Cu$_3$Al$_4$ (space group #166), tin substituting for aluminum (Sn$_{\mathrm{Al}}$) (next to 6 Al and 6 Cu), doped with 6.25% tin / DFT (r2SCAN) / density of states within about 0.4 eV of the Fermi level: 0.295 states/eV per atom
Mg$_6$InGa$_5$ (space group #12) / DFT (PBEsol) / density of states within about 0.4 eV of the Fermi level: 0.350 states/eV per atom
MoN (space group #221), neutral vacancy on the nitrogen sublattice (V$_{\mathrm{N}}$), periodic cell with 24 atoms / r2SCAN+SOC / density of states within about 0.4 eV of the Fermi level: 0.430 states/eV per atom
Sc$_6$Al$_2$CO (space group #225), gallium substituting for aluminum (Ga$_{\mathrm{Al}}$), 1/8 substitution / SG4 / density of states within about 0.4 eV of the Fermi level: 0.454 states/eV per atom
Ag5Bi2O6 (space group P-31m) / vdW-DF2 / density of states within about 0.4 eV of the Fermi level: 0.285 states/eV per atom
ZrTiIr$_2$Co$_2$Zn$_2$ (space group #115), neutral vacancy on the iridium sublattice (V$_{\mathrm{Ir}}$), periodic cell with 32 atoms / DFT (r2SCAN) / density of states within about 0.4 eV of the Fermi level: 0.368 states/eV per atom
Mg$_{14}$NbCu (space group #187), neutral vacancy on the magnesium sublattice (V$_{\mathrm{Mg}}$) (next to 10 Mg and 2 Nb), periodic cell with 48 atoms / hybrid DFT (HSE06) / density of states within about 0.4 eV of the Fermi level: 0.392 states/eV per atom
Y$_4$Zn$_3$Al (space group #47), hafnium substituting for yttrium (Hf$_{\mathrm{Y}}$) (next to 2 Al and 6 Zn), 1/16 substitution / optB88-vdW / density of states within about 0.4 eV of the Fermi level: 0.798 states/eV per atom
Sc4AlN3 (space group P63/mmc) / DFT (PBEsol) / density of states within about 0.4 eV of the Fermi level: 0.283 states/eV per atom / shear modulus (Hill average): 107.6 GPa / Young's modulus (Hill average): 258.6 GPa / elastic constant C11: 305.4 GPa / elastic constant C12: 81.77 GPa / elastic constant C13: 61.48 GPa
Sc$_2$PtPd (space group #123), yttrium substituting for scandium (Y$_{\mathrm{Sc}}$), 1/16 substitution / r2SCAN+rVV10 / density of states within about 0.4 eV of the Fermi level: 0.595 states/eV per atom
Sr$_4$MoVO$_8$ (space group #65), neutral vacancy on the oxygen sublattice (v$_{\mathrm{O}}$) (next to 1 Mo), periodic cell with 28 atoms / DFT (r2SCAN) / density of states within about 0.4 eV of the Fermi level: 0.205 states/eV per atom / spin polarisation near the Fermi level: 81.97 % / net spin moment of the cell: 5.878 μB / largest spin moment on one atom: 1.304 μB
CuCN$_2$ (space group #63), 2D slab, 1 ML / DFT (LDA) / density of states within about 0.4 eV of the Fermi level: 0.409 states/eV per atom
HfSTe (space group #164), iodine substituting for tellurium (I$_{\mathrm{Te}}$), 1/8 substitution / HSE06+D3(BJ) / density of states within about 0.4 eV of the Fermi level: 0.248 states/eV per atom
AlB2-type HfB$_2$ (space group #191), nickel substituting for hafnium (Ni$_{\mathrm{Hf}}$), 1/8 substitution / r2SCAN+rVV10 / density of states within about 0.4 eV of the Fermi level: 0.187 states/eV per atom
D022 NbAl$_3$, arsenic substituting for aluminum (As$_{\mathrm{Al}}$) (site 1 of 2), 1/27 substitution / HISS / density of states within about 0.4 eV of the Fermi level: 0.157 states/eV per atom
Nb$_2$Mo$_2$S$_7$Se (space group #6) / r2SCAN+rVV10+SOC / density of states within about 0.4 eV of the Fermi level: 0.485 states/eV per atom
Ca$_6$Cu$_2$N$_4$SO (space group #139) / DFT (r2SCAN) / density of states within about 0.4 eV of the Fermi level: 0.472 states/eV per atom / energy of mixing from Ca3CuN2O and Ca3CuN2S in the P4/mmm structure: 29.22 meV/atom
La$_2$Sn$_5$ (space group #10), potassium substituting for lanthanum (K$_{\mathrm{La}}$) (12-fold site), 1/8 substitution / DFT (r2SCAN) / density of states within about 0.4 eV of the Fermi level: 0.451 states/eV per atom
Ti$_2$GaC MAX phase (space group #194), indium substituting for titanium (In$_{\mathrm{Ti}}$), 1/16 substitution / hybrid DFT (HSE06) / density of states within about 0.4 eV of the Fermi level: 0.258 states/eV per atom
B1 ZrN, cerium substituting for zirconium (Ce$_{\mathrm{Zr}}$), 1/16 substitution / DFT (r2SCAN) / density of states within about 0.4 eV of the Fermi level: 0.361 states/eV per atom
Ti$_6$Mo$_2$Al$_3$Co (space group #65) / optPBE-vdW / density of states within about 0.4 eV of the Fermi level: 0.706 states/eV per atom / spin polarisation near the Fermi level: 8.58 % / largest spin moment on one atom: 0.526 μB
Sr$_2$ZnGa$_4$Ge$_3$ (space group #115), neutral vacancy on the gallium sublattice (V$_{\mathrm{Ga}}$) (site 3 of 3), periodic cell with 30 atoms / r2SCAN+SOC / density of states within about 0.4 eV of the Fermi level: 0.267 states/eV per atom
MoNiCu (space group #187), neutral molybdenum-on-copper antisite defect (Mo$_{\mathrm{Cu}}$), periodic cell with 36 atoms / DFT (PBEsol) / density of states within about 0.4 eV of the Fermi level: 0.567 states/eV per atom
Au$_2$In$_3$Sn (space group #115), neutral indium-on-gold antisite defect (In$_{\mathrm{Au}}$), periodic cell with 24 atoms / DFT (r2SCAN) / density of states within about 0.4 eV of the Fermi level: 0.330 states/eV per atom